DFT results

At the r2SCAN level, La2Pd6GaB [Pmmn] shows a number of electrons in occupied 5d states per La atom of 1.9, a centroid of the occupied La 5d PDOS (EF = 0) of -2.89 eV, a number of electrons in occupied 4f states per La atom of 0.2, a centroid of the occupied La 4f PDOS (EF = 0) of -2.52 eV, a number of electrons in occupied 4d states per Pd atom of 9.2 and a centroid of the occupied Pd 4d PDOS (EF = 0) of -3.43 eV. According to r2SCAN, Li4ThSe4 [C2/m] has a V/N of 25 Å³/atom. At the r2SCAN level, Sn3Rh2Ca2 [C2/m, #12] shows a ΔHf of -0.7 eV/atom. According to r2SCAN+rVV10, NpMgNaCl6 [P-31c, #163] has a site-resolved magnetic moment (Np) of 3.69 μ_B.